Computed values

We ran r2SCAN, from the Fermi surface on NiRhSn₄ (P4/mmm, tetragonal) and found that its ⟨ωp⟩ is 5.27 eV. We ran r2SCAN, from the Fermi surface on MgZr₄N₅ (I4/m, tetragonal) and found that its ⟨ωp⟩ is 5.74 eV.